Simulation summary

1. surface step Si₂H₆* + F* → SiH₃SiH₂* + HF* on the Si-terminated TaSi₂(10-12) surface carrying 15.7 preadsorbed F per nm², 1.53 nm² cell: harmonic transition-state theory on optB88-vdW//rev-vdW-DF2 (remark: the same calculation in rev-vdW-DF2 missed its lab check on clean surfaces' barriers; the surface itself rearranges; the layer rearranges into a lower form than its reference; an adsorbed state may be short-lived; the layer has a lower arrangement that the search missed; the search may have missed a lower arrangement of the layer; may include a further rebuilding of the surface) common logarithm of the rate constant of the back reaction in s⁻¹ per site, at 300 °C and unit coverages -1.5
2. Sc diffusion along the coincident-site Ru(0001)/TiN(111) heterointerface (Ti-terminated TiN), matched at 16:13 surface cells, rotated by 13.9°, TiN strained by 0.3% and 0.3%: PBEsol (remark: the same calculation in r2SCAN missed its lab check; an idealized interface) Sc_Ru–V_Ru pair migration barrier along [2-1-10] 2.72 eV, Sc_Ru–V_Ru pair migration barrier along [01-10] 2.72 eV
3. bixbyite In₂O₃, H interstitial defect neighboring a native O interstitial (Hᵢ–Oᵢ), net spin 1 μB at charge 0 and 0 μB at charge -1: HSE06 (remark: one charge is never the lowest (negative U)) (0/1-) level relative to the valence band maximum 1.59 eV, (0/1-) level's depth below the conduction band minimum 1.02 eV
4. amorphous In-Ga-Zn-O (In:Ga:Zn = 5:1:3), Zn atom (bonded to 3 O; to 4 O without the defect; 3.83 Å from the defect) at an O vacancy holding one H (charge -1; as H on metal; the missing O was bonded to 4 In; nearest metals In at 1.7 Å, In at 1.8 Å, In at 2.2 Å, In at 2.4 Å and Zn at 3.2 Å): r2SCAN (remark: not checked against measurements; a learned potential made the glass; it may ionize in a larger cell; metals trap two of the electrons, and in HSE06 such forms are almost never as stable as charge +1; without the cell's charged background, about 0.2 eV higher per unit of positive charge; with the core hole its sign may differ) ΔEB(Zn 1s, initial state) with respect to the pristine-film Zn average 0.52 eV, initial-state Zn 1s core-level shift (CLS) from the same atom's binding energy in the pristine structure 0.25 eV
5. tetragonal GeO₂, Si dopant on a Ge site neighboring a Ge vacancy (Si_Ge–V_Ge), charge -2, spin 1, about C1 symmetry, nucleus: O with 2 Ge at 1.90 to 1.91 Å, with the most spin: r2SCAN on HSE06 geometries (remark: in a test radical the isotropic part was over 25% off the all-electron value) ¹⁷O isotropic hyperfine coupling constant -51.3 MHz, ¹⁷O anisotropic hfi parameter (A∥ − a)/2 -61.1 MHz
6. beta-Ga₂O₃ in No. 12, Zn dopant on a Ga site neighboring a Zr dopant on a Ga site (Zn_Ga–Zr_Ga), charge +1, spin 1/2, on the Ga site with 4 O at a mean 1.84 Å and the Ga site with 6 O at a mean 2.00 Å, about C1 symmetry, nucleus: Zn with 4 O at 1.90 to 1.98 Å, part of the defect, 1.98 Å from the atom with the most spin: DD-PBE0 on HSE06 geometries CQ(⁶⁷Zn) 20.9 MHz, atomic spin population (Voronoi partitioning) 0.003 electrons
7. amorphous Ga-Zn-O with Ga:Zn = 5:1, O atom (neighbours Ga at 1.83 Å (which has 4 O), Ga at 1.92 Å (4 O), Ga at 1.96 Å (5 O), Zn at 2.39 Å (5 O); 3.71 Å from the defect) at an O vacancy (charge +2; the missing O was bonded to 3 Ga; nearest metals Ga at 1.9 Å, Ga at 2.6 Å, Ga at 2.8 Å, Ga at 3.0 Å and Ga at 3.0 Å): LAK on r2SCAN geometries (remark: such values missed their lab check; a learned potential made the glass; includes a lasting rearrangement of the glass; the sign means little, as η is near 1) C_Q (e²qQ/h) of ¹⁷O -3.13 MHz, quadrupole asymmetry parameter η 0.98
8. ferroelectric orthorhombic HfO₂, Sr dopant on a Hf site neighboring an O vacancy (Sr_Hf–V_O), charge +1, spin 1/2, on the O site with 3 Hf at a mean 2.10 Å, about C1 symmetry, nucleus: Sr with 7 O at 2.30 to 2.72 Å, part of the defect, 2.67 Å from the atom with the most spin: r2SCAN on HSE06 geometries (remark: this charge is never the stable one; the electron may be partly the host's own; the isotropic part lacks core polarization) isotropic ⁸⁷Sr hyperfine coupling constant -2.96 MHz, b(⁸⁷Sr) (hyperfine convention A∥ = a + 2b) -1.68 MHz
9. Ge interstitial in a-Hf₄₁Si₁₁N₄₈, relaxed from the largest voids, mean over sites: r2SCAN (remark: this method missed its lab check; a learned potential made the glass; single hops understate the barrier to diffusion) single-hop diffusion barrier, easiest hop 0.95 eV, E_sol(TS) of the lowest-barrier hop, ref. bulk Ge 1.87 eV
10. oxygen vacancy near the a-HfO₂/a-InGaZn₄O₇ interface, 0.6 Å into the amorphous InGaZn4O7 from interface 1: TASK (remark: one site in one model; one charge is only metastable; the glass itself may hold the carrier; the defect moves or rebonds away from this site; a lower state of another sort isn't counted; a lower structure may be missing; the same calculation in HSE06 missed its lab check) thermodynamic transition level ε(+2/+1) relative to the valence band maximum of amorphous InGaZn₄O₇ 2.61 eV
11. amorphous Ga-Zn oxide (Ga:Zn = 1:2), O atom (bonded to 4 Zn; 3.81 Å from the defect) at an O vacancy (charge +2; the missing O was bonded to 1 Ga and 2 Zn; nearest metals Zn at 2.4 Å, Ga at 2.4 Å, Zn at 3.0 Å, Zn at 3.2 Å and Zn at 3.5 Å): HSE06 on r2SCAN geometries (remark: such values missed their lab check; a learned potential made the glass) C_Q (e²qQ/h) of ¹⁷O 4.62 MHz
12. C diffusion along the Σ5 (310)[001] symmetric tilt grain boundary in fcc Au: PBEsol (remark: the same calculation in r2SCAN missed its lab check) E_seg relative to the most stable bulk Au site (negative = bound) -1.01 eV
13. reaction Zr(N(CH3)2)4* → Zr(N(CH3)2)3* + N(CH3)2* on Al-terminated D023-ZrAl3(110): harmonic transition-state theory on r2SCAN+rVV10//rev-vdW-DF2 (remark: the same calculation in rev-vdW-DF2 missed its lab check on barriers) log10 of the forward rate constant in s⁻¹ at 200 °C 11.5, log10 of the forward rate constant in s⁻¹ at 300 °C 11.7, log10 of the forward rate constant in s⁻¹ at 400 °C 11.9, common logarithm of the rate constant of the back reaction in s⁻¹ per site, at 300 °C and unit coverages 0.2, log10 of the reactive sticking probability at 300 °C 0.0
14. PtSSe/SnS₂ heterobilayer (PtSSe on top, ordered Se-Pt-S from the bottom) under interlayer sliding from AbC AcB to AbC BaC stacking, sites lettered from the bottom, anions in capitals, strained to a common lattice: optB86b-vdW (remark: not checked against measurements; sensitive to the choice of valence shells) interlayer binding energy per area in AbC AcB stacking 20.97 meV/Å^2, barrier height for sliding out of AbC AcB stacking 23.22 meV per unit cell, sliding barrier per area out of AbC AcB stacking 2.017 meV/Å^2, barrier height for sliding out of AbC BaC stacking 10.54 meV per unit cell, interlayer shear strength τs out of AbC AcB stacking 417 MPa
15. phosphorus-doped oxide (PSG) with 1 P per 8 Si (Si₃₂P₄O₇₄ cell), reaction Si-O + CH3OH → Si-OCH3 + H-O of one molecule with one Si-O bond, at one 1.62 Å bond picked as typical, with the attacked Si bonded to 4 O, and the leaving O to 2 Si at an angle of 131° to the bond: r2SCAN+rVV10 (remark: this method missed its lab check on reaction energies; the glass is a bond-switching model) Gibbs energy of reaction ΔrG (25 °C, all partial pressures 1 bar) 1.17 eV, Gibbs energy of reaction ΔrG (400 °C, all partial pressures 1 bar) 1.88 eV, Gibbs energy of reaction ΔrG (900 °C, all partial pressures 1 bar) 2.79 eV
16. the aqueous oxidation of the Si-C bond of Si(OH)F2-CH2SiH3 (a cluster model of SiC or SiCO) by peracetic acid, 3 further explicit waters, etchant at 1 mol/L, multistep oxidation: PBE0-D3(BJ)/SMD//B3LYP-D4 (remark: this method missed its lab check; the change with temperature is unreliable) lg(k/s⁻¹) per bond from Eyring theory at 80 °C and c(etchant) = 1 mol/L -5.5